formula	symmetry	system	experimental value	theory	result
SrRh2Ga2	Fddd	(100)-oriented surface	-	r2SCAN meta-GGA	surface energy γ 1.28 J/m²
Ca3Cu3Ga8	Immm	(011)-oriented surface	-	r2SCAN meta-GGA	surface energy γ 1.00 J/m²
Ca3Ga4O9	Cmm2	-	-	HSE06 with spin-orbit coupling where it matters, over all directions	me* 0.39 m_e
BaSiO3	C2/c	-	BaSiO3 (orthorhombic, P212121): density 4.399 g/cm³ (298 K)	r2SCAN meta-GGA	ρ_calc 4.14 g/cm3; energy relative to competing phases -20 meV atom⁻¹; atomisation energy per atom 6.29 eV/atom